Computed values

We ran r²SCAN on Mg2FeAl3S8 (R3m) and found that its E_f is -1.21 eV per atom.
We ran HSE on Zn2BeMnTe4 (I-42m) and found that its decrease in HSE06 Eg on switching to the FM configuration is 0.50 eV and its FM-state bandgap (HSE06) is 1.96 eV.